Calculated properties

Task: estimate the r2SCAN result for TaFe2 (P63/mmc).
Answer: density ρ 12.00 g cm⁻³, energy relative to competing phases -9 meV per atom, cohesive energy per atom 5.85 eV/atom and total DOS at the Fermi energy 0.84 per eV per atom

Task: estimate the r2SCAN result for ScHf5N6 (C2/m).
Answer: logarithmic moment ω_log of the Eliashberg spectral function at the r2SCAN level 26.9 meV, clean-limit London penetration depth (r2SCAN) 34 nm, r2SCAN superconducting coherence length in the clean limit 106 nm, relative width of the superconducting gap distribution on the Fermi surface (r2SCAN functional) 47 % and r2SCAN-calculated λ × mean-squared phonon energy 1096 meV²

Task: estimate the r2SCAN result for BS5Ta4 (C2/m).
Answer: lowest principal plasma energy 0.79 eV, principal plasma energy ratio ħω_p,mid/ħω_p,max 0.37, solar absorptance of a flat surface 57 %, luminous transmittance in daylight (200 nm film) 0.00 %, LSPR quality factor −ε′/ε″ (λ = 555 nm) 0.00 and reflectivity R(λ = 555 nm) 45 %

Task: estimate the r2SCAN result for NbPd12Sc3 (P4/mmm).
Answer: atomic volume 15.6 A^3/atom

Q: What does r2SCAN+rVV10 give for Sc3Se3S (I4132)?
A: The bulk modulus B is 67 GPa.

Q: What does r2SCAN give for CuInSiTe4 (I-4)?
A: The κ_lat along the a axis at room temperature from the phonon Boltzmann equation in r2SCAN is 3.60 W/mK, the lattice thermal conductivity along the b axis at room temperature (BTE, r2SCAN) is 3.60 W/mK, the lattice thermal conductivity along the c axis at room temperature (BTE, r2SCAN) is 5.32 W/mK, the r2SCAN BTE mean free path Λ50 at 50% thermal conductivity accumulation at room temperature is 95.1 nm, the mean κ_lat at room temperature with no phonon–isotope scattering (r2SCAN phonon BTE) is 4.23 W/mK and the r2SCAN BTE 4ph share of heat-carrying phonon scattering at room temperature is 11.5 %.

Q: What does r2SCAN give for As2Sc3Te (I4/mmm)?
A: The bulk modulus B is 83 GPa.

Q: What does r2SCAN give for the (011) In2O2Y5 surface (Imma)?
A: The surface formation energy is 0.92 J m⁻².